Simulation summary

vdW-DF2 run on AuClTe2 in Cm, No. 8, (010) facet, d_slab = 8.0 Å finished: electron affinity = 5.72 eV
HSE06+D3(BJ) run on NiPtS4 in P2/m, No. 10, free-standing 2D crystal, number of layers: 1 finished: electron affinity = 5.29 eV
r2SCAN run on NaSmTe2 in R-3m, (11-20) surface, 4.5 Å film finished: electron affinity = 5.07 eV
N12-SX run on As2CsInMg in C2/m, No. 12, (010) facet, d_slab = 8.8 Å finished: electron affinity = 2.56 eV